Crystal & System & Method & Remark & Result \\
\hline
TaCl* dissociation to Ta* + Cl* on Si-precovered (15.7 nm⁻²) Si-terminated TaSi$_2$(10$\bar{1}$2) & A = 1.53 nm² & harmonic transition-state theory on optB88-vdW//rev-vdW-DF2 & the same calculation in rev-vdW-DF2 missed its lab check on clean surfaces' barriers; the surface itself rearranges; the layer rearranges into a lower form than its reference; an adsorbed state may be short-lived; the layer has a lower arrangement that the search missed; the layer rearranges into a higher form than its reference, and a lower one may exist; the layer is metastable; only an estimate, as no saddle converged & log10 of the reverse rate constant in s⁻¹ at 300 °C, per site at unit coverages 8.4 \\
elementary step W(cyclo[CCHCHCHCHCH])(ads) → W(ads) + cyclo[CCHCHCHCHCH](ads) on the W(110) surface & - & harmonic transition-state theory on RPBE//rev-vdW-DF2 & - & log10 of the reverse rate constant in s⁻¹ at 300 °C, per site at unit coverages 8.9 \\
reaction Ru(PhEt)(chd)* → Ru(chd)* + PhEt* on Ru(10-11) & PhEt: ethylbenzene, chd: 1,3-cyclohexadiene & harmonic transition-state theory on rev-vdW-DF2 & this method missed its lab check on barriers; an adsorbate's ring lies on the surface, and has nearly left its metal; the path may rise further; only an estimate, as no saddle converged & log10 of the reverse rate constant in s⁻¹ at 300 °C, per site at unit coverages -21.8 \\
reaction ZrCp2Cl2* + AlCl2* → ZrCp2Cl* + AlCl3* on Al-terminated D023-ZrAl3(110) & - & harmonic transition-state theory on rev-vdW-DF2 & this method missed its lab check on barriers & log10 of the reverse rate constant in s⁻¹ at 300 °C, per site at unit coverages 9.0 \\
reaction Rh(MeCp)(chd)* + O* → Rh(cyclo[CH2CHCHCHCHCH])(MeCp)* + OH* on Rh(111) & chd: 1,3-cyclohexadiene & harmonic transition-state theory on RPBE//rev-vdW-DF2 & an adsorbate's ring lies on the surface, and has nearly left its metal & log10 of the reverse rate constant in s⁻¹ at 300 °C, per site at unit coverages -1.7 \\
the reaction SiHCl3* → SiCl3* + H* on Si-terminated tetragonal MoSi2(112) precovered with 16.9 F per nm² & 1.24 nm² cell & harmonic transition-state theory on rev-vdW-DF2 & this method missed its lab check on clean surfaces' barriers; the surface itself rearranges; the layer rearranges into a higher form than its reference, and a lower one may exist; the layer has a lower arrangement that the search missed; may include a further rebuilding of the surface; further bonds break past the saddle & log10 of the reverse rate constant in s⁻¹ at 300 °C, per site at unit coverages -6.5 \\
*NiCl$_2$ + *Si → *NiCl + *SiCl on Ni(111) & - & harmonic transition-state theory on optB88-vdW//rev-vdW-DF2 & the same calculation in rev-vdW-DF2 missed its lab check on barriers; the saddle is only one stage's, and another may be higher; DFT didn't follow the whole path & log10 of the reverse rate constant in s⁻¹ at 300 °C, per site at unit coverages 11.7 \\
surface reaction CH$_3$CH$_2$I_ads → CH$_2$CH$_2$I_ads + H_ads on Mo(110) with 5.3 × 10¹⁴ cm⁻² of preadsorbed Br & A = 1.12 nm² & harmonic transition-state theory on rev-vdW-DF2 & this method missed its lab check on clean surfaces' barriers; the layer rearranges into a higher form than its reference, and a lower one may exist; an adsorbed state may be short-lived; the saddle is mainly another motion than the bond's breaking; further bonds break past the saddle & log10 of the reverse rate constant in s⁻¹ at 300 °C, per site at unit coverages 11.9 \\
reaction Ir(C2H4)2(Cp)* + H* → Ir(C2H4)2* + CpH* on Ir(211) & - & harmonic transition-state theory on rev-vdW-DF2 & this method missed its lab check on barriers; a lower path, on which other bonds change too, may exist; the path's real top is probably higher; only an estimate, as no saddle converged & log10 of the reverse rate constant in s⁻¹ at 300 °C, per site at unit coverages -7.4 \\
surface reaction SiH$_2$Cl$_2$* → SiH$_2$Cl* + Cl* on the (110) face of CsCl-type RuSi with mixed Ru–Si termination and 3.1 preadsorbed PF$_3$ per nm² & A = 0.97 nm² & harmonic transition-state theory on rev-vdW-DF2 & this method missed its lab check on clean surfaces' barriers; the barrier may be too high, as the path starts above the reactants' lowest state & log10 of the reverse rate constant in s⁻¹ at 300 °C, per site at unit coverages 6.3; log10 of the reactive sticking probability at 300 °C, assuming no blocking by the layer -0.8 \\
reaction Hf(Cp)* + H* → Hf* + CpH* on Hf/N-terminated HfN(100) & - & harmonic transition-state theory on r²SCAN+rVV10//rev-vdW-DF2 & the same calculation in rev-vdW-DF2 missed its lab check on barriers; only an estimate, as no saddle converged & log10 of the reverse rate constant in s⁻¹ at 300 °C, per site at unit coverages 6.8 \\
reaction Al(EtCp)(CH3)* → Al(EtCp)* + CH3* on Al/Ru-terminated RuAl(110) & - & harmonic transition-state theory on rev-vdW-DF2 & this method missed its lab check on barriers & log10 of the reverse rate constant in s⁻¹ at 300 °C, per site at unit coverages 9.3 \\